First-principles data

Compound	Space group	Functional	Theoretical E_gap [eV]
Nb6HI11	Pccn	r2SCAN+rVV10	0.78
SnRh3Na3O8	R-3m	DFT-HSE06	3.13
FeNi2Na2O6	C2/m	DFT-HSE06	2.26
Zr3NpBa4O12	Im-3m	DFT-HSE06	3.23
Fe3Rh12Cu	P4/mmm	DFT-r2SCAN	0.00
Al2NaCsCl8	R-3	DFT-HSE06	7.01
LaBa2F7	Cm	DFT-r2SCAN	6.08
RbRu2O8	R-3m	DFT-HSE06	0.00
SnCuY3S7	P6_3	DFT-HSE06	2.55
Mo10MgAg6O33	P1	DFT-HSE06	1.51
Cu3TlBr8	Pm	r2SCAN+U+rVV10	0.00
Re2La3O9	P-1	DFT-HSE06	1.21
LaZnAl11O19	P63mc	DFT-HSE06	6.84
Pu2HgF7	Cmmm	DFT-HSE06	0.00
Zr5PtGa2	I4/mcm	DFT-r2SCAN	0.00
Zn2Mo	Fd-3m	DFT-r2SCAN	0.00
InAu2Sc3	P4/mmm	DFT-r2SCAN	0.00
La6TeSe2S3	C2/m	DFT-HSE06	0.00
ordered Hf0.5Zr0.5P	P6_3mc	DFT-r2SCAN	0.00
C14H14N2O4S	P-1	DFT-HSE06	2.78
Fe2TiP2	P-3m1	DFT-r2SCAN	0.00
MnRbICl2	P2_1/m	r2SCAN+U+rVV10	4.46
Ir3MgLa2Sb4	P-4m2	DFT-r2SCAN	0.00
OsLa7Cl12	R-3	r2SCAN+rVV10	0.08